According to r2SCAN, the Mo_Cu–P_Cu defect pair in cubic Cu (space group No. 225) (108-site supercell, 4.46 Å apart, on lattice sites 4.37 Å apart, sharing 2 host neighbours) has a change in total relaxation volume on association of the two defects of 0.1 Å^3, a maximum host-atom displacement of 0.06 Å, a QTAIM atomic charge q(Mo) of 0.55 e, a minimum Mo-Cu distance of 2.56 Å, an off-centre shift of molybdenum relative to its lattice site of 0.02 Å and a QTAIM atomic charge q(P) of -0.56 e.